Computed values

O interstitial near the amorphous Al2O3/amorphous InGaZnO4 interface, 0.9 Å from interface 2 in a-Al2O3, bonded to 2 O for q = +2 and to 3 Al for q = -2; r²SCAN (remark: one site in one model; shallow levels aren't counted; its depth differs with its charge); stable charge with the Fermi level at the VBM of amorphous InGaZnO4: 1 e; stable charge with the Fermi level at the CBM of amorphous InGaZnO4: -2 e
Ti substituting for Si at the coincidence interface of tetragonal MoSi2(110) with β-Si3N4(0001), one solute atom per 0.53 nm², matched at 3:1 surface cells, rotated by 29.9°, Si3N4 strained by 3.1% and 2.8%; r²SCAN (remark: this method missed its lab check; an idealized interface, with no sites tried inside the Si3N4; may not be fully relaxed; the fracture surfaces are metastable); Rice-Wang change in the work of separation per solute atom (negative if embrittling) (solute on the MoSi2 fracture surface): 0.59 eV; change in the work of separation per area (solute on the MoSi2 fracture surface): 0.18 J/m²
zircon-type ZrSiO4, complex formed by lanthanum replacing zirconium and lanthanum replacing zirconium, charge +2, spin 2, about C2 symmetry, nucleus: La with 8 O at 2.30 to 2.73 Å, part of the defect, 4.85 Å from the atom with the most spin, mean of 2 alike; DD-PBE0 on HSE06 geometries (remark: the defect's images may have set the spin's place); net spin on the atom (in its Voronoi cell): 0.009 electrons
surface reaction WBr5(ads) + AlH2(ads) → WBr4(ads) + AlH2Br(ads) on W(110); harmonic transition-state theory on rev-vdW-DF2 (remark: this method missed its lab check on barriers; the path may rise further; a much lower path may exist; only an estimate, as no saddle converged; further bonds break past the saddle); log10 of the forward rate constant in s⁻¹ (200 °C, per site at unit coverages): -26.4; log10 of the forward rate constant in s⁻¹ (300 °C, per site at unit coverages): -19.5; log10 of the forward rate constant in s⁻¹ (400 °C, per site at unit coverages): -14.7; log10 of the backward rate constant in s⁻¹ (300 °C, per site at unit coverages): -27.8
beta-Ga2O3 (space group C2/m), nitrogen replacing oxygen, threefold-coordinated O site (two tetrahedral Ga neighbors), -1 charge state; HSE06 (partly with r2SCAN force constants) + T-matrix (remark: not checked against measurements; the defect's scattering is probably a little low; a charged defect's resonance can depend on the cell's size); lowest resonant phonon-scattering frequency (sharp or broad, from the scattering phase shifts): 5.7 THz
single Ni adatom at a close-packed step on vicinal Rh(100); transition-state theory on r2SCAN+rVV10 with PBEsol's prefactor (remark: this method missed its lab check on barriers; the program warned about an electronic state; the slab's magnetism may be an artefact); rate per path of hopping along the step's foot (25 °C): 27 s⁻¹; rate per path of hopping along the step's foot (100 °C): 5200 s⁻¹; rate per path of hopping along the step's foot (250 °C): 2.1e+06 s⁻¹; rate per path of hopping along the step's foot (400 °C): 5.9e+07 s⁻¹
hydroxyl-terminated monoclinic HfO2(-111) with 2.3 terminal and 2.3 bridged OH per nm², band of the bend of OH bonded to Hf and Mo (mixed with the Hf-O stretch of OH bonded to Hf and Mo; the lower in wavenumber of 2 such; one mode per cell) at the reacting site after the step O-MoF5* + H2O → O-MoF4(OH)* + HF (earlier: MoF6 binds at O-H and loses F as HF), slab model with a cell area of 1.3 nm²; PBEsol (remark: such values missed their lab check in r2SCAN+rVV10; other bonds also changed, which the equation doesn't show; the product may have lower forms; less sure, as it couples to atoms that were held); harmonic wavenumber: 407 cm-1
diamond-cubic Ge (space group Fd-3m), S on Ge's site next to a vacancy of Ge, at the measured lattice, charge -1, spin 1/2, about Cs symmetry, nucleus: Ge with 4 Ge at 2.45 to 2.49 Å, 4.33 Å from the atom with the most spin, mean of 2 alike; DD-PBE0 on HSE06 geometries (remark: probably depends on the cell's size; sensitive to the k-mesh; the isotropic part lacks core polarization); isotropic ⁷³Ge hyperfine coupling a: -7.28 MHz; axial ⁷³Ge hyperfine coupling b (A∥ = a + 2b): -1.98 MHz
alpha-GaN, complex formed by oxygen replacing nitrogen and lithium replacing gallium, charge 0, spin 1/2, about Cs symmetry, nucleus: N with 4 Ga at 1.95 Å, 3.0 Å from the atom with the most spin; DD-PBE0 on HSE06 geometries; isotropic ¹⁴N hyperfine coupling a: 3.29 MHz; axial ¹⁴N hyperfine coupling b (A∥ = a + 2b): 2.75 MHz; quadrupole coupling eQVzz/h of ¹⁴N: 0.34 MHz; net spin on the atom (in its Voronoi cell): 0.048 electrons
H/Si(110) (H-capped everywhere but the reacting site), band of the bend of GeH bonded to Ge and two Si (2 modes per cell) at the reacting site after the step BH3(g) → BH2* + H* (at two bonded surface atoms (bare Ge and bare Ge)), slab model with a cell area of 1.3 nm²; rev-vdW-DF2 (remark: the product may have lower forms); harmonic wavenumber (intensity-weighted mean): 554 cm-1
Ir adatom on Au(100); RPBE (remark: the same calculation in r2SCAN+rVV10 missed its lab check on metal adatoms; the adatom is metastable, as it's lower once it enters or rearranges the surface; functionals disagree on its spin); adsorption energy from the free atom (negative if bound): -3.801 eV
amorphous Ga-Zn oxide (Ga:Zn = 1:2), Zn atom (with a share of the trapped electrons; neighbours O at 1.92, 2.03 and 2.25 Å; nearest metal Ga at 2.37 Å; 2.36 Å from the defect) at interstitial H (charge -1; as a hydroxyl; nearest metals Zn at 2.3 Å, Zn at 2.4 Å, Zn at 2.4 Å, Zn at 2.7 Å and Ga at 2.9 Å); LAK on r2SCAN geometries (remark: such values missed their lab check; a learned potential made the glass; it may ionize in a larger cell; metals trap two of the electrons, and in HSE06 such forms are almost never as stable as charge +1; includes a lasting rearrangement of the glass); quadrupole coupling C_Q of ⁶⁷Zn: -26.7 MHz; field-gradient asymmetry η: 0.74
InGaZnO4 (space group P2/m), Li on Zn's site next to interstitial F, Ga and Zn ordered in rows, charge -1, spin 1/2, about C1 symmetry, nucleus: O with 1 Ga at 1.86 Å and 2 Zn at 1.98 to 2.03 Å, 2.31 Å from the atom with the most spin; DD-PBE0 on HSE06 geometries; isotropic ¹⁷O hyperfine coupling a: -57.1 MHz; axial ¹⁷O hyperfine coupling b (A∥ = a + 2b): -37.0 MHz; quadrupole coupling eQVzz/h of ¹⁷O: 3.61 MHz; net spin on the atom (in its Voronoi cell): 0.216 electrons
reaction Co(tmeda)Cl2(g) + 3 SiH3CH3(g) → CoSi2(s) + tmeda(g) + SiCl2(g) + 3/2 C2H2(g) + 15/2 H2(g), tmeda: tetramethylethylenediamine; optB88-vdW//rev-vdW-DF2 (remark: this method missed its lab check, putting depositions too far uphill); electronic reaction energy: 5.08 eV; reaction free energy with each gas at 1 bar (200 °C): 0.22 eV; reaction free energy with each gas at 1 bar (300 °C): -0.60 eV; reaction free energy with each gas at 1 bar (400 °C): -1.44 eV
B4 ZnO, complex formed by magnesium replacing zinc and silver replacing zinc, charge 0, spin 1/2, about C1 symmetry, nucleus: O with 4 Zn at 1.98 to 2.00 Å, 3.05 Å from the atom with the most spin; HSE06; principal ¹⁷O hyperfine value (smallest in size): -2.11 MHz; principal ¹⁷O hyperfine value (middle in size): -2.25 MHz; principal ¹⁷O hyperfine value (largest in size): -8.26 MHz; core-polarization part of the isotropic ¹⁷O hyperfine coupling: 1.45 MHz
α-cristobalite SiO2(101) surface with 4.9 single silanol groups per nm², band of the Si-O stretch of OH bonded to Hf and Si (one mode per cell) at the reacting site after the step O-H* + Hf(NEtMe)4 → O-Hf(NEtMe)3* + HNEtMe, slab model with a cell area of 1.6 nm²; rev-vdW-DF2 (remark: the product may have lower forms); mean length of the stretching bonds: 1.664 Å